Computed values

## Au (Fm-3m), Ti on Au's site at the 1/2⟨110⟩ 60° dislocation, Burgers vector 1/2⟨110⟩, line along ⟨110⟩, glide plane (111), one defect per 8.7 Å of line
GGA-PBEsol results
shortest interatomic distance to Ti at the core: 2.72 Å
Löwdin Q(Ti), core site: 0.17 e
separation between the most favourable binding site and the centre of the dislocation core: 5.8 Å
ΔV/V (Voronoi) of its most favorable site in the clean core: -1.2 %

## OH-terminated α-cristobalite SiO2(101) with 4.9 OH nm⁻² as single silanols, reaction O-H* + Sn(iPr)(NMe2)3 → O-Sn(iPr)(NMe2)2* + HNMe2 (first ligand exchange), 1.63 nm² cell
r²SCAN+rVV10 results
remark: this method missed its lab check on barriers; no saddle was found; other bonds change too; the barrier from the intact adsorbed state is unknown
effective barrier with desorption included (largest climb from any state to a later one along the reaction path): 0.65 eV

## reaction Si3H8* → SiH3SiH2SiH2* + H* on Ru/Si-terminated CsCl-type RuSi(110) precovered with 7.2 Cl per nm², 0.97 nm² cell
r²SCAN+rVV10//rev-vdW-DF2 results
remark: the same calculation in rev-vdW-DF2 missed its lab check on clean surfaces' barriers; the surface itself rearranges; the layer rearranges into a higher form than its reference, and a lower one may exist; the barrier may be too high, as the path starts above the reactants' lowest state; the saddle has no imaginary mode on a rigid slab; the saddle is mainly another motion than the bond's breaking
activation energy of the reverse reaction from the separately adsorbed products: 0.25 eV

## wurtzite ZnO with Ga on 8.33% of the cation sites and compensating vacancies on 4.17% of the cation sites, stress-free, one quasi-random Zn42Ga4O48 cell, lowest unconstrained path found for polarization reversal in 48 formula units
HSE06 on r²SCAN+rVV10 geometries results
computed band gap Eg (at the transition state): 2.43 eV

## a-GaZnO (Ga:Zn = 1:1), O atom (bonded to 2 Ga and 2 Zn at 1.86 to 2.28 Å), defect-free, quenched sample 5
LAK on r²SCAN geometries results
remark: such values missed their lab check; a learned potential made the glass; the sign means little, as η is near 1
C_Q (e²qQ/h) of ¹⁷O: 3.43 MHz

## clean TiO2-terminated tetragonal SrTiO3(001) surface after substitution of 5.0 O nm⁻² by 2 Br each, reaction O(surface) + Br2(g) → 2 Br(surface) + 1/2 O2(g), 1.21 nm² cell
rev-vdW-DF2//r²SCAN+rVV10 results
remark: not checked against measurements; a rebuilt layer, which a real surface needn't reach
average reaction energy from zero to this coverage: 0.26 eV

## gas-phase dissociative electron attachment e⁻ + GaF3(SMe2) → GaF3⁻ + Me2S
CCSD(T)//ωB97X-D3(BJ) results
remark: not checked against measurements
thermochemical reaction threshold ΔE(0 K): -0.45 eV

## amorphous phase of In-Ga-Zn-O with 1:2:1 cation stoichiometry, O atom (neighbours Ga at 1.81 Å (which has 4 O), Ga at 1.86 Å (4 O), In at 2.21 Å (4 O); 2.58 Å from the defect) at an O vacancy holding two H (charge 0; as two H on metals; the missing O was bonded to 1 In, 1 Ga and 1 Zn; nearest metals Zn at 1.8 Å, Ga at 2.1 Å, In at 2.6 Å, Ga at 3.1 Å and Ga at 3.2 Å)
r²SCAN ΔSCF results
remark: not checked against measurements; a learned potential made the glass
O 1s binding energy relative to the average for oxygen in the defect-free film: 0.08 eV

## hexagonal SiC (silicon carbide) (P63mc), C PKA, 4H polytype, on one of the polytype's inequivalent sites, bonded to 4 Si, 192-atom cell at 0 K, kicked about 3° off [000-1], 3° from pointing at a bonded neighbour, on a line that passes 0.1 Å from the Si atom 1.9 Å ahead, one trajectory after a recoil of 97.2 eV
r²SCAN molecular dynamics results
PE at 23.81 fs, referenced to the perfect lattice: 32.05 eV
PE at 36.34 fs, referenced to the perfect lattice: 58.17 eV
PE at 54.68 fs, referenced to the perfect lattice: 64.94 eV
PE at 80.24 fs, referenced to the perfect lattice: 58.95 eV
PE at 121.09 fs, referenced to the perfect lattice: 51.57 eV
PE at 181.48 fs, referenced to the perfect lattice: 50.52 eV

## the aqueous cleavage of the Zr-N bond of ZrF3-NH2 (a cluster model of the oxidised surface of a nitride of Zr) by acid hydrolysis with H3O⁺, 3 further explicit waters, etchant at 1 mol/L, hydrolysis
ωB97M-V/C-PCM//B3LYP-D4 results
remark: this method missed its lab check; the metal has fewer neighbors than in many solids, so may react far more easily than its film; the metal may hold too few waters; ωB97M-V's barriers on metals are below measured ones
effective activation Gibbs energy at 25 °C (maximum rise above the lowest preceding minimum, reactants included): 37.9 kJ/mol
log10 of the reaction rate per bond in 1/s from the Eyring equation at 25 °C with 1 M etchant: 6.2

## breaking of the Sn-O bond in a cluster model of SnO2, Sn(OH)2F-OSn(OH)3, on reaction with HF2⁻ in the aqueous phase, 3 further explicit waters, etchant at 1 mol/L, a path on which the metal first binds the new group
LC-ωPBE-D3(BJ)/SMD//B3LYP-D4 results
remark: this method missed its lab check; includes the metal's uptake of water; the metal may hold too few waters; forms with a further bridge, which can be much lower, were left out
Gibbs free energy of the reactant complex relative to the separated reactants at 25 °C: -99.8 kJ/mol
ΔG_TS1 referenced to the separate reactants (Sn–F bond making and H transfer, T = 25 °C): -81.5 kJ/mol
Gibbs free energy at 25 °C of intermediate Int1 (after the metal binds a new ligand other than water, before bond cleavage) referenced to the infinitely separated reactants: -129.0 kJ/mol
Gibbs free energy ΔG at 25 °C of the second transition state, in which the Sn–F bond forms and hydrogen is transferred, referenced to infinitely separated reactants: -88.1 kJ/mol
second-intermediate free energy referenced to the free reactants (bond not yet broken, entering group other than water bonded to the metal, 25 °C): -166.9 kJ/mol
Gibbs energy of the third transition state relative to the separated reactants (Sn-O forms and Sn-O breaks, 25 °C): -80.8 kJ/mol

## bixbyite indium sesquioxide (Ia-3), substitutional W on the In site neighboring substitutional C on the O site, charge +1, on the In site with 6 O at 2.13 to 2.23 Å, atom: O with 1 W at 1.94 Å and 3 In at 2.26 to 2.39 Å, 1.9 Å from the defect
r²SCAN ΔSCF results
remark: such values missed their lab check
EB(O 1s) − EB(O 1s, perfect crystal): 0.94 eV
initial-state contribution to the O 1s core-level shift relative to the perfect crystal: 1.06 eV
core-hole screening component of the oxygen 1s XPS chemical shift vs. the defect-free crystal: -0.12 eV